According to LC-ωPBE-D3(BJ)/SMD//B3LYP-D4, the reaction of SiF$_3$(SiH(SiH$_3$)$_2$) with HF in water to yield SiF$_4$ and SiH$_2$(SiH$_3$)$_2$ (undissociated solutes at 1 mol L⁻¹ in pure water, no explicit solvent molecules) (remark: checked against only a few measurements; the continuum hydrates HF too weakly) has a Gibbs energy of reaction at 25 °C of -107.3 kJ/mol. According to TASK, nitrogen substituting for oxygen near the interface of amorphous Al$_2$O$_3$ on amorphous InGaZn$_4$O$_7$ (2.3 Å from interface 1 in a-Al$_2$O$_3$, coordinated by 4 Al) (remark: one site in one model; includes a wider rearrangement of the stack; not converged with the cell's size; its depth differs with its charge; the same calculation in HSE06 missed its lab check) has an effective correlation energy U (charge +3) of 0.12 eV, an effective correlation energy U (charge +2) of -0.41 eV and an effective correlation energy U (charge +1) of 0.08 eV. At the HISS level, interstitial C near the interface of amorphous HfO2 on amorphous InGaZn4O7 (0.4 Å into the amorphous HfO2 from interface 2, bonded to 3 O at charge +4, bonded to 2 O + 1 Zn at charge +2) (remark: one site in one model; one charge is only metastable; not converged with the cell's size; its depth differs with its charge; the same calculation in HSE06 missed its lab check) shows a transition level above valence band of amorphous InGaZn4O7 (+4/+3) of 4.68 eV and a transition level above valence band of amorphous InGaZn4O7 (+4/+2) of 3.65 eV. According to r2SCAN, the P$_\text{i}$ defect in trigonal Ni-Al compound Ni$_2$Al$_3$ in P$\bar{3}$m1, no. 164 (minimum-energy configuration, P_Al plus kicked-out Al, P coordination 6 Ni + 4 Al, off-lattice host Al) (remark: rough, from a coarse k-mesh) has a relaxation volume of 4.2 Å³. At the transition-state theory with Eckart tunneling on CCSD(T)//ωB97X-D3(BJ) level, the silylation channel of the gas-phase SiBr$_4$ + SiH$_2$Cl$_2$ reaction leading to SiHCl$_2$SiBr$_3$ + HBr (remark: not checked against measurements; its basis overbinds saddles with such heavy atoms, so the barrier is probably too low) shows a log10 of the rate constant in cm³ molecule⁻¹ s⁻¹ (100 °C, high-pressure limit) of -51.8, a log10 of the rate constant in cm³ molecule⁻¹ s⁻¹ (200 °C, high-pressure limit) of -43.9, a log10 of the rate constant in cm³ molecule⁻¹ s⁻¹ (300 °C, high-pressure limit) of -38.7 and a log10 of the rate constant in cm³ molecule⁻¹ s⁻¹ (400 °C, high-pressure limit) of -35.0. According to r2SCAN, one I atom captured by the Si monovacancy in cubic CoSi (cobalt monosilicide) in P2$_1$3, no. 198 (I with 7 Co and 6 Si neighbors) (remark: rough, from a coarse k-mesh) has a relaxation volume of 11.4 Å³. At the HSE06 on r2SCAN geometries level, an O atom (neighbours Ga at 1.86 Å (which has 4 O), Ga at 1.93 Å (5 O), In at 2.06 Å (5 O); 3.76 Å from the defect) at an O vacancy (charge 0; the missing O was bonded to 3 Ga; nearest metals Ga at 1.5 Å, Ga at 1.6 Å, Ga at 2.3 Å, In at 3.5 Å and Ga at 3.7 Å) in amorphous InGaO_x (In/Ga = 1/5) (remark: such values missed their lab check; a learned potential made the glass) shows a quadrupole coupling C_Q of ¹⁷O of 5.31 MHz and a field-gradient asymmetry η of 0.17. According to RPBE//rev-vdW-DF2, the reaction Si3H8* + Br* → SiH3SiH2SiH2* + HBr* on Si-terminated TaSi2(10-12) precovered with 7.9 Br per nm² (1.53 nm² cell) (remark: not checked against measurements; the surface itself rearranges; an adsorbed state may be short-lived; it may split as it lands; the layer rearranges into a higher form than its reference, and a lower one may exist; the layer has a lower arrangement that the search missed; may include a further rebuilding of the surface) has a reaction energy (each species adsorbed separately) of 0.18 eV. At the RPBE level, Cl substituting for Ti at the coincidence interface of C54 TiSi$_2$(001) with N-terminated TiN(111) (one solute atom in 1.38 nm², cells matched 7:19 at the surfaces, in-plane twist 4.2°, TiN strains -3.1% and -3.6%, abc setting ordered shortest to longest) (remark: not checked against measurements; an idealized interface, with no sites tried inside the TiN; the solute relaxes over 1 Å off that site) shows a segregation energy from a substitutional site in bulk TiSi2 (negative if bound) (most stable site) of -2.55 eV. According to transition-state theory on r2SCAN+rVV10, the etch step ClF(g) → Cl (on the site's own Si) + F (on the site's own Si), with the surface's Si-Si (the named bond) and Si-F parted, and Si-F formed (the first reaction of ClF near the Si-Si back bond of (*Si)3SiF) on Si(111):F with one F per top Si (1.15 nm² supercell) (remark: this method missed its lab check on barriers; another bond may react more easily) has a log10 of the rate of crossing the barrier in s⁻¹ (from the gas at 1 Torr, per free site, 25 °C) of -2.3, a log10 of the rate of crossing the barrier in s⁻¹ (from the gas at 1 Torr, per free site, 250 °C) of 0.0, a log10 of the rate of crossing the barrier in s⁻¹ (from the gas at 1 Torr, per free site, 600 °C) of 1.4, a log10 of the rate constant of crossing the barrier in s⁻¹ (from the adsorbed state, 25 °C) of 5.5 and a log10 of the rate constant of crossing the barrier in s⁻¹ (from the adsorbed state, 250 °C) of 8.7. According to RPBE, Bi diffusion along the Σ11 [1$\bar{1}$0] symmetric tilt boundary with a (113) boundary plane in fcc Ir (remark: the same calculation in r2SCAN missed its lab check) has an activation energy including any defect formation (along [1-10]) of 2.57 eV, an activation energy including any defect formation (along [33-2]) of 3.31 eV, an activation energy in the easiest direction minus the bulk's of -0.69 eV and an activation energy in the easiest direction minus the bulk's, plus the segregation energy of -1.69 eV. According to r2SCAN, an O atom (bonded to 1 Ga and 3 Zn; 3.42 Å from the defect) at an O vacancy (charge +2; the missing O was bonded to 2 Ga and 1 Zn; nearest metals Ga at 1.7 Å, Ga at 2.0 Å, Zn at 2.3 Å, Ga at 2.6 Å and Ga at 2.7 Å) in amorphous GaZnO_x (Ga/Zn = 1/1) (remark: not checked against measurements; a learned potential made the glass; without the cell's charged background, about 0.2 eV higher per unit of positive charge; with the core hole its sign may differ) has an initial-state O 1s binding-energy shift (relative to its element's mean in the defect-free film) of 0.40 eV and an initial-state O 1s binding-energy shift (relative to the same atom without the defect) of 0.04 eV. At the r2SCAN with a full core hole level, an O atom (neighbours Ga at 1.86 Å (which has 4 O), Ga at 2.06 Å (6 O), In at 2.20 Å (5 O), In at 2.23 Å (5 O)) in amorphous mixed oxide of indium, gallium and zinc in the atomic proportions 2:3:1 (undefected host, quenched structure no. 4, broadening width 1 eV, energies corrected to reproduce the experimental peak in ZnO) (remark: such values missed their lab check; a learned potential made the glass) shows an onset of the O K-edge absorption (where the cross-section reaches 0.25 Mb) of 532.32 eV, a centroid of the O K-edge absorption (over 528 to 548 eV) of 538.59 eV, a peak energy of the O K-edge absorption (1st of 2 peaks) of 533.6 eV and a peak energy of the O K-edge absorption (2nd of 2 peaks) of 539.3 eV. At the r2SCAN level, hexagonal VSi$_2$ (vanadium disilicide) in P6$_2$22, no. 180 (C40 phase, pure shear stress on the (0001) plane in the [01$\bar{1}$0] direction) shows a strain normal to the plane (at 21% shear strain) of 2.0 %, a strain normal to the plane (at 22.8% shear strain) of 2.2 % and a strain normal to the plane (at 24.5% shear strain) of 1.8 %. According to RPBE, a single Fe atom adsorbed at the B step edge (triangular microfacet) of Pt(111) (remark: the same calculation in r2SCAN+rVV10 missed its lab check on barriers) has a hopping barrier on the upper terrace of 0.223 eV, a hopping barrier along the step's foot of 0.312 eV, a barrier for descending the step by a hop, from its upper edge of 0.495 eV, a Ehrlich-Schwoebel barrier by a hop (descent saddle less terrace saddle) of 0.345 eV, a barrier for descending the step by exchange, from its upper edge of 0.397 eV and a Ehrlich-Schwoebel barrier by exchange (descent saddle less terrace saddle) of 0.247 eV. At the LAK on r2SCAN geometries level, an In atom (bonded to 6 O at 2.14 to 2.20 Å) in amorphous mixed oxide of indium, gallium and zinc in the atomic proportions 2:1:2 (melt-quench model no. 5, without defects) (remark: such values missed their lab check, which had only other elements; a learned potential made the glass) shows a quadrupole coupling C_Q of ¹¹⁵In of 28 MHz.